- monoclinic hafnium vanadium platinum sulfide (HfV2PtS8) (space group C2/m), lattice parameters set to HfSn2PtS8 values: DFT (PBEsol) N(E) within ~0.4 eV of EF 0.577 states/eV per atom, electron spin polarization in an energy window around EF 70.93 %, maximum atom-resolved spin moment 1.089 Bohr magnetons
- Ag3SbTe4 (space group C2/m): DFT (PBEsol) N(E) within ~0.4 eV of EF 0.423 states/eV per atom
- GeP (space group C2/m): r2SCAN+D3(BJ) N(E) within ~0.4 eV of EF 0.045 states/eV per atom, maximum zone-centre vibrational frequency of the computational cell 380.2 cm^-1
- tetragonal scandium bismuth gallium oxide (ScBi5Ga2O2) (space group I4/mmm): hybrid DFT (HSE06) N(E) within ~0.4 eV of EF 0.453 states/eV per atom, maximum zone-centre vibrational frequency of the computational cell 566.0 cm^-1
- monoclinic intermetallic Ag3Zn2 (space group C2/m): SG4 N(E) within ~0.4 eV of EF 0.254 states/eV per atom
- rhombohedral Ge1 Se1 Y2 (space group R-3m): WC N(E) within ~0.4 eV of EF 0.266 states/eV per atom
- WS2 (space group R-3m): DFT-LDA N(E) within ~0.4 eV of EF 0.408 states/eV per atom
- orthorhombic C2 N4 Nb1 V5 (space group Amm2), lattice parameters set to Ta5NbC2N4 values: AM05 N(E) within ~0.4 eV of EF 0.429 states/eV per atom
- cubic intermetallic ZrCo5 (space group F-43m): hybrid DFT (HSE06) (remark: doubtful: the run may have ended in a false, metastable or unconverged electronic or spin state) N(E) within ~0.4 eV of EF 0.662 states/eV per atom, electron spin polarization in an energy window around EF -40.28 %
- NbSe2 (space group R-3m): HSE06+D3(BJ) N(E) within ~0.4 eV of EF 0.428 states/eV per atom, maximum zone-centre vibrational frequency of the computational cell 339.5 cm^-1
- tetragonal intermetallic Zr4HfGa (space group P4/mmm): HISS N(E) within ~0.4 eV of EF 0.851 states/eV per atom
- CrCo4 (space group I4/m): PBEsol+SOC (remark: doubtful) N(E) within ~0.4 eV of EF 1.437 states/eV per atom, maximum atom-resolved spin moment 1.340 Bohr magnetons, largest absolute orbital contribution to an atom's magnetic moment 0.061 Bohr magnetons
- orthorhombic intermetallic VCrPt4 (space group Pmmm): DFT (r2SCAN) (remark: doubtful) N(E) within ~0.4 eV of EF 0.763 states/eV per atom, electron spin polarization in an energy window around EF 14.75 %, maximum zone-centre vibrational frequency of the computational cell 275.9 cm^-1, maximum atom-resolved spin moment 2.807 Bohr magnetons
- trigonal Ge9 Pb1 Si2 (space group P3m1): WC N(E) within ~0.4 eV of EF 0.141 states/eV per atom
- Ru4S3OCl4 (space group P3m1): DFT (PBEsol) N(E) within ~0.4 eV of EF 0.864 states/eV per atom, maximum atom-resolved spin moment 0.000 Bohr magnetons
- rhombohedral intermetallic SrCaPt3Zn (space group R3m): TM (remark: doubtful: the cell isn't fully relaxed) N(E) within ~0.4 eV of EF 0.357 states/eV per atom, mixing enthalpy with respect to R-3m Ca2Pt3Zn and R-3m Sr2Pt3Zn 7.609 meV/atom
- WV3S8 (space group P-6m2): r2SCAN+D3(BJ)+SOC N(E) within ~0.4 eV of EF 0.206 states/eV per atom, maximum atom-resolved spin moment 0.998 Bohr magnetons, largest absolute orbital contribution to an atom's magnetic moment 0.007 Bohr magnetons
- hexagonal ordered NbSe1.5Te0.5 (space group P-6m2): DFT-LDA N(E) within ~0.4 eV of EF 0.821 states/eV per atom
- monoclinic ordered Mo0.5W0.5Au5 (space group C2/m): DFT (r2SCAN) N(E) within ~0.4 eV of EF 0.482 states/eV per atom, electron spin polarization in an energy window around EF 11.22 %, maximum zone-centre vibrational frequency of the computational cell 166.4 cm^-1, maximum atom-resolved spin moment 2.600 Bohr magnetons
- tetragonal ordered Sc2TiMg0.5Zn0.5N (space group I4/mmm): DFT (r2SCAN) N(E) within ~0.4 eV of EF 0.579 states/eV per atom, maximum zone-centre vibrational frequency of the computational cell 541.3 cm^-1
- cubic tantalum hemicarbide (space group Fd-3m): r2SCAN+SOC N(E) within ~0.4 eV of EF 0.597 states/eV per atom
- monoclinic intermetallic Pt4Pd5Au3 (space group Cm): DFT (r2SCAN) N(E) within ~0.4 eV of EF 1.175 states/eV per atom, maximum zone-centre vibrational frequency of the computational cell 204.2 cm^-1
- Co2FeGa (space group P4/mmm): DFT-LDA N(E) within ~0.4 eV of EF 0.798 states/eV per atom, electron spin polarization in an energy window around EF -28.88 %, maximum atom-resolved spin moment 2.581 Bohr magnetons
- Zr2Ta2SiGe (space group Imma), +2% biaxial strain in the (001) plane: DFT (r2SCAN) N(E) within ~0.4 eV of EF 0.434 states/eV per atom, strain energy per atom 16.07 meV/atom, average in-plane normal stress (+ tensile, − compressive) 6.671 GPa
- orthorhombic ordered Hf3Te0.5Se1.5 (space group Amm2): SCAN+rVV10 N(E) within ~0.4 eV of EF 0.382 states/eV per atom, mixing enthalpy with respect to I4/mmm Hf3Te2 and I4/mmm Hf3Se2 7.999 meV/atom
- rhombohedral titanium niobium molybdenum carbide (Ti4NbMo3C4) (space group R3m): DFT (r2SCAN) N(E) within ~0.4 eV of EF 0.753 states/eV per atom
- orthorhombic intermetallic TiCrRu4Ir2 (space group Cmmm): rMS-RPBEl N(E) within ~0.4 eV of EF 0.945 states/eV per atom, mixing enthalpy with respect to P4/mmm TiCrIr6 and P4/mmm TiCrRu6 -32.15 meV/atom
- hexagonal strontium silver arsenide (SrAgAs) (space group P-6m2): DFT (PBEsol) N(E) within ~0.4 eV of EF 0.205 states/eV per atom, maximum zone-centre vibrational frequency of the computational cell 214.0 cm^-1
- tetragonal B3 C1 Mn8 (space group P422): DFT (PBEsol) N(E) within ~0.4 eV of EF 1.040 states/eV per atom, Voigt–Reuss–Hill shear modulus 167.6 GPa, Young's modulus (Voigt–Reuss–Hill average) 434.4 GPa, maximum zone-centre vibrational frequency of the computational cell 638.4 cm^-1, Poisson's ratio νH in the Hill approximation 0.296, polycrystalline longitudinal elastic wave velocity vl 8.519 km s⁻¹
- Mg6Ti2NbPb3 (space group C2/m): MS-B86bl N(E) within ~0.4 eV of EF 0.656 states/eV per atom
- RhPtO2 (space group R-3m): r2SCAN+rVV10 N(E) within ~0.4 eV of EF 0.147 states/eV per atom
- orthorhombic intermetallic Nb6MoW2Pt3 (space group Immm): DFT (r2SCAN) (remark: doubtful: the cells may differ in a second way, such as a distortion that only some of them made, so their differences needn't come from the stated change) N(E) within ~0.4 eV of EF 0.965 states/eV per atom, maximum zone-centre vibrational frequency of the computational cell 232.8 cm^-1